DFT results

formula; space group; method; remark; Be₃La₂P₄–Be₃La₂As₄ mixing energy (P6̄m2 endmembers as reference) [meV per atom]
As₃Be₃La₂P; Amm2; DFT (PBE); doubtful: the cell and its end members may not have kept one structure; 0.165